First-principles data

W(110) (clean surface), Mo(C6H6)2 adsorbed on a full inhibitor layer of (dimethylamino)trimethylsilane (bound by SiMe3(NMe2) → SiC5H14N* + ½ H2; 2.0 per nm²), less one molecule per cell,, 1.48 nm² surface unit cell | r²SCAN+rVV10 | shortest distance from the molecule's Mo to the surface's W: 2.82 Å | shortest distance from the molecule's C to the surface's W: 2.13 Å | height of the precursor's Mo above the undisturbed layer's top heavy atom: -2.4 Å | net Bader charge of the adsorbed molecule: -1.84 e